{"compound": "WHf", "space_group": "Pm3̄m", "method": "DFT (PBEsol)", "average volume per atom [A^3/atom]": 18.0}
{"compound": "TiTaC₂", "space_group": "P4/mmm", "system": "(110) facet, 6.6 Å thick film", "method": "DFT (PBE)", "remark": "doubtful: it includes the strain energy of another functional's geometry", "surface energy [J/m²]": 1.47}
{"compound": "Cd₃Zn₂MgO₆", "space_group": "P3m1", "method": "AM05", "remark": "doubtful: the gap is so narrow that the bands may be inverted", "harmonic mean of the directional hole effective masses [mₑ]": 0.265}
{"compound": "BP", "system": "Si substituting for B in a sheet, 1 in 16", "method": "HSE06 hybrid DFT", "calculated energy gap between occupied and unoccupied states [eV]": 0.958, "largest local spin magnetic moment μ_spin [μ_B]": 0.146}
{"compound": "Al₂In₅As₅Sb₂", "space_group": "R3m", "system": "Si_Al center (next to 1 As and 3 Sb), with 25% silicon", "method": "r2SCAN meta-GGA", "remark": "doubtful", "net spin magnetisation per cell [μ_B]": 0.228, "largest local spin magnetic moment μ_spin [μ_B]": 0.057}
{"compound": "ordered Hf₀.₅Ti₀.₅O₂", "space_group": "C2/m", "system": "(001) facet, 19.4 Å thick film", "method": "DFT (PBEsol)", "electron affinity [eV]": 3.61}
{"compound": "zinc tungsten oxide (ZnWO₄)", "space_group": "F4̄3m", "method": "r2SCAN meta-GGA", "calculated maximum gap around the Fermi energy [eV]": 5.518, "calculated energy gap between occupied and unoccupied states [eV]": 5.518}
{"compound": "bismuth(III) bromide (BiBr₃)", "space_group": "C2/m", "method": "DFT-LDA", "calculated band gap [eV]": 2.53}
{"compound": "Sn3SiO8", "space_group": "C2/m", "system": "neutral Sn vacancy (site 2 of 2), 36-atom cell, from the pure elements", "method": "DFT (PBE)", "energy of formation [eV]": 10.09}
{"compound": "Al₂Th₃", "space_group": "P4/mbm", "system": "Y_Th center (14-fold site), 1-in-18 replacement", "method": "SevenNet-0 (machine-learned potential)", "substitution energy [eV]": -0.14}
{"compound": "stannite-type copper iron tin selenide", "system": "Cᵢ⁰ center, 32-atom simulation cell", "method": "HSE06 hybrid DFT", "largest local spin magnetic moment μ_spin [μ_B]": 3.439}
{"compound": "CoMn₂O₃", "space_group": "Immm", "system": "(001) facet, 4.5 Å thick film", "method": "DFT (PBEsol)", "surface energy [J/m²]": 1.49}
{"compound": "Nb", "space_group": "Im-3m", "system": "(110) surface, 7.0 Å film", "experiment": "Nb (Im-3m): mean surface energy = 2.1 J/m² (high temperature, printed temperature unit doubtful)", "method": "MACE-MPA-0 (machine-learned potential)", "surface energy [J/m²]": 2.04}
{"compound": "2H-tantalum disulphide", "space_group": "P6₃/mmc", "system": "two-dimensional structure, 4-layer stack", "method": "LDA (VWN)", "calculated band gap [eV]": 0.00}
{"compound": "TaHf", "space_group": "R3̄m", "system": "(112̄0) facet, 9.1 Å thick film", "method": "r2SCAN meta-GGA", "average DOS within approximately ±0.2 eV of the Fermi level [states/eV per atom]": 1.207}
{"compound": "ordered ScGa₀.₅Al₀.₅O₃", "space_group": "R3", "method": "SevenNet-0+D3(BJ) (machine-learned potential)", "compression modulus [GPa]": 186}
{"compound": "Au₂Th", "space_group": "P6/mmm", "system": "Heᵢ⁰ center, 36-atom simulation cell", "method": "r2SCAN meta-GGA", "average DOS within approximately ±0.4 eV of the Fermi level [states/eV per atom]": 0.619}
{"compound": "ordered Sn₀.₅Ge₀.₅O₂", "space_group": "P2", "method": "DFT (PBE)", "theoretical density [g/cm^3]": 4.323, "mean nearest-neighbor separation [angstrom]": 1.822, "cell parameter a [angstrom]": 6.024, "unit cell dimension b [angstrom]": 5.214, "unit-cell edge length c [angstrom]": 9.368, "∠(a, c) of the conventional cell [°]": 90.39}
{"compound": "HgTe", "system": "(110) film, about 7 Å thick, with Se for the outermost Te", "method": "HSE06@PBE", "electron affinity [eV]": 4.81}
{"compound": "ordered W₀.₅Mo₀.₅Al₅", "space_group": "P312", "method": "DFT-LDA", "average DOS within approximately ±0.4 eV of the Fermi level [states/eV per atom]": 0.190}
{"compound": "ordered W₀.₅Mo₀.₅SO", "system": "two-dimensional structure", "method": "PBEsol+U", "ΔE_mix vs. isostructural 2D WMoO₄ and 2D WMoS₄ [meV/atom]": 48.49}
{"compound": "AlScLu₅LaO₁₂", "space_group": "Cm", "method": "MACE-MPA-0+D3(BJ) (machine-learned potential)", "formation energy from the elements [eV/atom]": -3.73}
{"compound": "CrSBr", "system": "sheet", "method": "DFT (PBE)", "electron affinity [eV]": 5.43}
{"compound": "AlInS₃", "space_group": "R32", "method": "PBE+D3", "average volume per atom [A^3/atom]": 19.7}